Relaxed structures from a DFT study of these cases:
- an O vacancy with added H near the interface of orthorhombic Hf0.5Zr0.5O2(100) on amorphous Al2O3
- an O vacancy near the interface of orthorhombic Hf0.5Zr0.5O2(100) on amorphous Al2O3

They can include metastable forms and reference structures, such as a clean host or a free molecule. Learned potentials proposed many of the starting structures, and made any amorphous part.

A periodic cell (Al54HHf25O180Zr25, charge +2, net moment 1 μB), relaxed in HSE06:
285
Lattice="11.3069 0 0 0.0483 11.343 0 0 0 24.4208" pbc="T T T"
O 6.208 1.593 0.106
O 7.104 3.966 0.079
O 3.62 8.179 0.112
O 7.526 8.681 0.098
O 4.483 10.777 0.091
O 1.392 3.394 0.188
O 4.697 4.492 0.227
O 8.625 6.112 0.171
O 10.067 10.084 0.384
O 8.947 2.188 0.466
O 11.131 6.465 0.518
O 1.796 10.994 0.527
Zr 6.406 11.104 0.932
Zr 4.14 6.382 1.042
Zr 1.904 1.633 1.14
Zr 8.862 4.262 1.145
Zr 11.09 8.323 1.219
Hf 1.069 5.069 1.414
Hf 9.856 0.625 1.543
Hf 5.533 3.043 1.46
Hf 7.543 7.221 1.494
Hf 3.234 9.734 1.45
O 3.769 1.828 1.822
O 8.147 10.962 1.965
O 10.635 4.056 2.085
O 1.521 8.617 2.073
O 5.912 6.204 2.237
O 9.436 7.936 2.418
O 0.398 1.155 2.496
O 2.783 5.656 2.519
O 5.068 10.228 2.467
O 7.293 3.425 2.573
O 6.046 1.225 2.709
O 3.839 8.014 2.734
O 1.609 3.412 2.798
O 8.351 5.681 2.798
O 10.543 10.304 2.866
O 0.364 6.423 3.102
O 7.084 8.56 3.101
O 2.631 10.962 3.116
O 9.379 1.787 3.205
O 4.868 3.965 3.214
Zr 4.329 0.65 3.706
Zr 8.777 9.671 3.686
Zr 11.127 2.906 3.772
Zr 6.572 5.14 3.848
Zr 2.093 7.439 3.771
Hf 7.542 1.857 4.065
Hf 3.058 4.097 4.102
Hf 9.866 6.385 4.065
Hf 5.309 8.662 4.071
Hf 0.787 10.911 4.087
O 3.178 2.037 4.644
O 7.716 11.129 4.636
O 10.003 4.359 4.683
O 5.441 6.631 4.712
O 0.938 8.877 4.656
O 0.139 1.296 5.132
O 2.399 5.838 5.115
O 9.203 8.118 5.088
O 4.68 10.402 5.119
O 6.925 3.55 5.188
O 5.793 1.312 5.374
O 1.296 3.561 5.413
O 8.079 5.848 5.391
O 3.538 8.137 5.379
O 10.363 10.389 5.439
O 8.836 2.054 5.827
O 4.333 4.317 5.843
O 11.115 6.598 5.814
O 6.61 8.874 5.812
O 2.08 11.108 5.839
Zr 1.938 1.798 6.388
Zr 8.723 4.098 6.399
Zr 4.206 6.377 6.383
Zr 10.989 8.648 6.374
Zr 6.494 10.912 6.366
Hf 9.972 0.637 6.707
Hf 5.474 2.887 6.726
Hf 0.937 5.158 6.701
Hf 7.739 7.437 6.704
Hf 3.249 9.713 6.722
O 3.761 1.743 7.325
O 10.547 4.02 7.333
O 6.052 6.3 7.275
O 1.511 8.618 7.308
O 8.3 10.85 7.314
O 0.439 1.134 7.747
O 2.693 5.694 7.688
O 7.233 3.43 7.765
O 9.498 7.979 7.765
O 5.032 10.22 7.8
O 6.125 1.163 8.032
O 1.584 3.404 8.046
O 8.42 5.689 8.011
O 3.883 7.971 7.994
O 10.637 10.223 8.031
O 9.383 1.793 8.491
O 4.881 4.01 8.489
O 0.35 6.321 8.463
O 7.156 8.544 8.495
O 2.68 10.814 8.517
Zr 4.378 0.582 9.03
Zr 11.085 2.888 9.028
Zr 6.581 5.189 9.002
Zr 2.093 7.406 8.954
Zr 8.844 9.744 9.033
Hf 3.076 3.986 9.334
Hf 9.851 6.424 9.333
Hf 0.811 10.83 9.29
Hf 7.564 1.879 9.388
Hf 5.352 8.58 9.388
O 3.191 1.968 9.949
O 5.326 6.557 9.857
O 0.898 8.805 9.939
O 7.71 11.165 9.984
O 10.113 4.425 10.062
O 2.416 5.729 10.196
O 0.16 1.208 10.314
O 7.014 3.625 10.338
O 9.271 8.169 10.429
O 4.733 10.336 10.535
O 8.047 5.93 10.565
O 3.456 8.081 10.645
O 5.739 1.357 10.714
O 1.288 3.478 10.709
O 10.345 10.44 10.657
O 8.872 2.093 11.137
O 6.679 8.816 11.121
O 4.314 4.235 11.246
O 11.018 6.663 11.245
O 2.066 10.924 11.22
Zr 1.874 1.574 11.516
Zr 8.581 4.194 11.644
Zr 3.912 6.256 11.565
Zr 11.054 8.746 11.627
Zr 6.534 10.861 11.697
Hf 0.668 5.021 11.862
Hf 7.924 7.457 11.946
Hf 10.012 0.723 12.054
Hf 3.375 9.558 12.104
Hf 5.289 2.709 12.236
O 5.917 6.588 12.348
O 8.463 10.772 12.639
O 10.364 4.13 12.707
O 2.189 6 12.658
O 3.388 1.961 12.782
O 1.448 8.611 12.825
O 0.383 1.646 12.909
H 6.156 5.824 12.895
O 7.07 3.397 12.974
O 8.241 5.768 13.139
O 6.083 0.869 13.201
O 9.481 8.193 13.238
O 5.239 9.704 13.225
O 3.815 7.637 13.336
O 10.937 10.361 13.292
O 1.322 3.907 13.84
O 9.436 1.953 13.872
Al 5.568 7.812 13.859
O 2.902 10.43 13.902
Al 10.961 2.972 13.964
Al 9.274 9.898 14.023
O 4.382 3.806 14.112
Al 2.064 7.151 14.058
Al 2.842 2.937 14.171
Al 7.944 2.726 14.345
Al 1.223 9.913 14.259
O 0.26 6.413 14.518
O 5.918 6.037 14.747
Al 6.51 0.25 14.806
Al 7.688 5.708 14.831
Al 10.136 7.401 14.811
Al 4.262 9.951 15.016
Al 4.433 5.158 15.208
O 7.959 10.478 15.168
O 2.733 5.805 15.264
O 1.682 8.424 15.305
O 8.153 4.113 15.425
Al 0.96 4.975 15.408
O 7.087 1.74 15.453
O 5.35 8.496 15.472
O 10.22 9.071 15.466
O 2.252 2.212 15.561
O 10.828 3.843 15.604
O 8.859 6.667 15.749
O 0.845 10.999 15.671
O 5.17 11.277 15.791
Al 1.652 0.977 16.539
O 3.311 9.925 16.53
Al 9.407 3.919 16.708
Al 11.135 9.994 16.686
Al 8.285 10.252 16.922
O 4.42 4.886 16.951
Al 6.142 8.126 17.027
Al 2.295 8.623 16.976
Al 7.359 1.942 17.16
O 1.195 5.234 17.226
O 9.102 2.275 17.332
O 7.87 8.61 17.341
O 6.659 6.423 17.403
O 9.857 10.864 17.458
Al 4.387 11.011 17.488
Al 2.931 5.635 17.573
O 7.326 0.235 17.691
Al 8.573 6.876 17.718
O 2.824 0.667 17.828
O 0.458 1.348 17.802
O 6.466 3.216 17.773
O 3.155 7.353 17.782
Al 5.937 4.829 17.897
O 0.826 9.169 17.865
O 5.366 9.404 17.938
O 9.057 5.077 17.984
Al 10.094 1.132 18.326
O 10.361 7.175 18.251
Al 0.221 5.858 18.591
O 5.104 0.332 18.972
Al 1.669 1.081 19.183
Al 0.088 8.328 19.329
Al 6.921 0.105 19.417
O 3.144 5.332 19.353
O 1.252 6.983 19.481
Al 5.038 9.195 19.627
O 5.888 4.903 19.66
O 8.009 6.793 19.703
O 10.231 2.15 19.818
O 1.71 2.836 19.766
O 10.884 4.751 19.795
Al 3.089 7.237 19.804
O 8.862 0.206 19.909
O 5.032 7.457 19.873
O 3.262 9.182 19.863
Al 9.076 5.133 19.974
O 0.556 11.179 19.998
O 9.86 8.897 20.148
O 6.858 1.624 20.33
O 8.132 3.712 20.319
Al 3.083 3.862 20.287
Al 6.336 6.423 20.341
O 6.445 10.039 20.345
Al 4.471 1.067 20.432
O 4.482 2.822 20.36
Al 0.124 3.221 20.437
O 2.798 0.521 20.487
Al 6.3 3.366 20.517
Al 8.629 1.999 20.636
Al 10.279 10.585 20.664
Al 2.083 10.229 20.751
O 0.851 8.928 20.981
Al 8.925 7.701 21.151
O 9.329 5.999 21.574
O 3.055 7.169 21.813
O 5.016 0.297 21.959
O 2.53 4.295 21.961
O 7.749 8.71 22.031
O 0.235 2.779 22.145
O 6.436 6.241 22.079
Al 6.331 10.301 22.102
O 6.268 3.505 22.314
O 8.756 2.057 22.401
Al 0.277 8.118 22.422
O 2.793 10.1 22.425
O 10.286 10.569 22.412
O 0.474 6.361 22.452
O 5.307 8.893 22.54
Al 2.132 5.906 22.651
Al 3.607 8.558 22.804
Al 1.806 2.986 22.942
O 9.87 7.99 22.908
Al 3.653 0.147 23.099
Al 6.596 7.775 23.102
Al 10.065 6.007 23.301
O 2.735 1.598 23.405
Al 7.338 2.485 23.439
Al 10.196 2.479 23.417
Al 6.064 4.975 23.415
Al 8.842 9.582 23.408
O 7.427 10.87 23.394
O 10.036 4.231 23.792
O 0.806 8.95 23.843
Al 0.233 10.686 23.825
O 11.129 1.103 24.245
O 5.921 6.684 24.331
O 2.418 5.832 24.38

A periodic cell (Al54HHf25O180Zr25, charge +2, net moment 1 μB), relaxed in HSE06:
285
Lattice="11.3069 0 0 0.0483 11.343 0 0 0 24.4208" pbc="T T T"
O 6.204 1.591 0.1
O 7.103 3.964 0.072
O 3.618 8.177 0.111
O 7.527 8.677 0.097
O 4.483 10.773 0.09
O 1.392 3.392 0.186
O 4.694 4.49 0.223
O 8.623 6.109 0.17
O 10.066 10.082 0.384
O 8.948 2.184 0.466
O 11.129 6.465 0.518
O 1.796 10.991 0.527
Zr 6.403 11.103 0.932
Zr 4.137 6.379 1.042
Zr 1.9 1.631 1.14
Zr 8.859 4.256 1.144
Zr 11.086 8.324 1.221
Hf 1.065 5.066 1.413
Hf 3.232 9.731 1.45
Hf 9.854 0.621 1.542
Hf 5.528 3.039 1.456
Hf 7.54 7.215 1.494
O 3.766 1.821 1.819
O 8.145 10.957 1.965
O 10.633 4.052 2.081
O 1.517 8.615 2.077
O 5.909 6.198 2.235
O 9.433 7.929 2.417
O 0.395 1.146 2.494
O 2.779 5.651 2.52
O 5.065 10.221 2.465
O 7.289 3.419 2.564
O 6.042 1.218 2.702
O 3.834 8.008 2.734
O 1.606 3.404 2.793
O 8.347 5.676 2.798
O 10.54 10.293 2.867
O 0.362 6.415 3.105
O 7.08 8.554 3.097
O 2.629 10.954 3.117
O 9.377 1.783 3.2
O 4.863 3.959 3.21
Zr 4.326 0.642 3.704
Zr 8.774 9.659 3.687
Zr 11.125 2.896 3.768
Zr 6.568 5.132 3.845
Zr 2.09 7.433 3.773
Hf 7.539 1.847 4.057
Hf 3.052 4.092 4.098
Hf 9.864 6.374 4.066
Hf 5.306 8.654 4.07
Hf 0.785 10.898 4.088
O 3.175 2.032 4.64
O 7.716 11.12 4.635
O 9.997 4.347 4.673
O 5.436 6.622 4.709
O 0.94 8.866 4.664
O 0.136 1.285 5.127
O 2.396 5.833 5.124
O 9.198 8.105 5.088
O 4.675 10.392 5.117
O 6.919 3.538 5.172
O 5.789 1.3 5.363
O 1.292 3.556 5.409
O 8.079 5.832 5.395
O 3.536 8.128 5.385
O 10.364 10.371 5.444
O 8.835 2.041 5.816
O 4.326 4.313 5.837
O 11.111 6.586 5.82
O 6.609 8.864 5.804
O 2.076 11.098 5.838
Zr 1.932 1.791 6.383
Zr 8.724 4.08 6.392
Zr 4.203 6.369 6.384
Zr 10.986 8.633 6.387
Zr 6.488 10.899 6.358
Hf 9.965 0.62 6.704
Hf 5.462 2.878 6.708
Hf 0.941 5.152 6.707
Hf 7.739 7.426 6.7
Hf 3.236 9.701 6.727
O 3.753 1.73 7.314
O 10.552 4.016 7.317
O 6.049 6.286 7.265
O 1.504 8.609 7.327
O 8.289 10.844 7.318
O 0.436 1.12 7.74
O 7.222 3.416 7.731
O 2.7 5.682 7.711
O 9.495 7.958 7.765
O 5.023 10.209 7.799
O 6.106 1.151 8.015
O 1.59 3.398 8.043
O 8.406 5.68 8.029
O 3.876 7.963 8.007
O 10.616 10.209 8.047
O 9.385 1.794 8.461
O 4.877 4.004 8.479
O 0.353 6.304 8.482
O 7.146 8.534 8.469
O 2.672 10.81 8.519
Zr 4.36 0.587 9.028
Zr 11.094 2.873 9.009
Zr 6.572 5.177 8.992
Zr 2.101 7.387 8.992
Zr 8.816 9.719 9.052
Hf 7.561 1.85 9.327
Hf 3.076 4.012 9.341
Hf 9.849 6.398 9.344
Hf 0.803 10.806 9.294
Hf 5.343 8.601 9.377
O 5.361 6.562 9.849
O 3.183 1.98 9.943
O 10.069 4.38 10.012
O 0.912 8.796 9.961
O 7.719 11.192 9.965
O 2.433 5.734 10.242
O 0.154 1.193 10.307
O 7.026 3.589 10.282
O 9.275 8.13 10.422
O 4.732 10.345 10.522
O 8.046 5.887 10.639
O 5.725 1.371 10.714
O 1.277 3.483 10.703
O 3.504 8.073 10.673
O 10.338 10.418 10.672
O 6.78 8.923 11.032
O 8.887 2.068 11.095
O 4.348 4.242 11.235
O 11.052 6.642 11.247
O 2.068 10.929 11.222
Zr 1.872 1.574 11.502
Zr 8.585 4.077 11.556
Zr 4.068 6.278 11.621
Zr 11.037 8.719 11.638
Zr 6.522 10.907 11.689
Hf 0.78 5.059 11.87
Hf 7.813 7.485 11.932
Hf 10.023 0.703 12.051
Hf 3.387 9.563 12.113
Hf 5.282 2.729 12.253
O 5.921 6.795 12.354
O 8.457 10.807 12.647
O 10.366 4.239 12.703
O 2.285 6.007 12.695
O 3.372 1.973 12.779
O 1.432 8.613 12.836
O 0.367 1.679 12.894
O 7.078 3.429 12.949
O 6.096 0.915 13.21
O 9.468 8.191 13.247
O 5.244 9.761 13.184
O 8.378 5.741 13.284
O 10.925 10.375 13.301
H 9.327 5.51 13.382
O 3.794 7.711 13.421
O 9.415 2.031 13.828
O 1.318 3.93 13.829
Al 10.947 3.017 13.932
Al 5.57 7.744 13.87
O 2.896 10.443 13.904
Al 9.254 9.904 14.018
O 4.373 3.798 14.121
Al 2.079 7.179 14.068
Al 2.827 2.941 14.169
Al 7.919 2.77 14.344
Al 1.221 9.924 14.259
O 0.239 6.423 14.512
Al 6.514 0.27 14.805
O 5.872 6.052 14.784
Al 10.148 7.452 14.85
Al 7.604 5.758 14.978
Al 4.285 9.95 14.986
Al 4.41 5.151 15.214
O 7.959 10.498 15.174
O 2.715 5.808 15.296
O 1.637 8.433 15.321
Al 0.95 4.991 15.414
O 5.42 8.536 15.448
O 7.096 1.76 15.456
O 8.118 4.14 15.461
O 10.203 9.111 15.486
O 2.231 2.253 15.572
O 10.806 3.871 15.583
O 0.849 11.019 15.67
O 8.878 6.689 15.784
O 5.167 11.293 15.779
Al 1.65 0.998 16.535
O 3.332 9.905 16.506
Al 9.406 3.932 16.715
Al 11.146 10.021 16.696
Al 8.296 10.262 16.922
O 4.414 4.882 16.959
Al 6.163 8.142 17.014
Al 2.293 8.632 16.976
Al 7.363 1.951 17.165
O 1.177 5.233 17.235
O 9.106 2.288 17.333
O 6.686 6.412 17.355
O 7.882 8.622 17.36
O 9.862 10.881 17.47
Al 4.389 11.006 17.471
Al 2.919 5.637 17.566
O 7.332 0.243 17.69
Al 8.591 6.893 17.745
O 2.82 0.655 17.814
O 0.461 1.361 17.804
O 6.466 3.218 17.788
O 3.146 7.355 17.78
Al 5.932 4.831 17.896
O 0.831 9.188 17.873
O 5.37 9.401 17.93
O 9.073 5.087 17.997
Al 10.098 1.146 18.328
O 10.371 7.188 18.26
Al 0.219 5.862 18.605
O 5.102 0.327 18.963
Al 1.674 1.079 19.18
O 3.138 5.333 19.349
Al 0.095 8.339 19.336
Al 6.92 0.105 19.414
O 1.253 6.989 19.488
Al 5.037 9.198 19.619
O 5.89 4.915 19.656
O 8.008 6.799 19.698
O 10.226 2.154 19.822
O 1.709 2.834 19.766
O 10.887 4.753 19.81
Al 3.089 7.237 19.801
O 8.855 0.209 19.918
O 5.035 7.459 19.863
O 3.262 9.182 19.86
Al 9.078 5.129 19.983
O 0.556 11.184 19.999
O 9.862 8.903 20.151
O 6.85 1.624 20.328
O 4.481 2.824 20.349
O 8.128 3.712 20.318
Al 3.081 3.864 20.283
Al 6.337 6.43 20.346
O 6.443 10.039 20.342
Al 4.478 1.067 20.426
Al 0.126 3.218 20.441
O 2.804 0.521 20.479
Al 6.296 3.37 20.508
Al 8.623 1.997 20.638
Al 10.278 10.591 20.666
Al 2.087 10.231 20.752
O 0.854 8.933 20.986
Al 8.928 7.707 21.155
O 9.322 6.002 21.575
O 3.057 7.168 21.812
O 5.018 0.298 21.956
O 2.528 4.294 21.959
O 7.747 8.712 22.029
O 0.235 2.773 22.147
O 6.437 6.243 22.08
Al 6.332 10.3 22.099
O 6.261 3.508 22.306
O 8.751 2.058 22.402
Al 0.277 8.119 22.423
O 2.796 10.101 22.424
O 10.287 10.571 22.414
O 0.472 6.362 22.451
O 5.307 8.892 22.54
Al 2.131 5.906 22.65
Al 3.607 8.558 22.804
Al 1.806 2.985 22.942
O 9.869 7.992 22.905
Al 3.657 0.147 23.098
Al 6.596 7.776 23.105
Al 10.063 6.006 23.303
O 2.736 1.597 23.403
Al 7.329 2.486 23.431
Al 10.193 2.477 23.419
Al 6.061 4.975 23.413
Al 8.841 9.583 23.409
O 7.426 10.868 23.394
O 10.035 4.229 23.789
O 0.806 8.949 23.845
Al 0.234 10.685 23.826
O 11.129 1.101 24.245
O 5.918 6.683 24.33
O 2.415 5.83 24.379
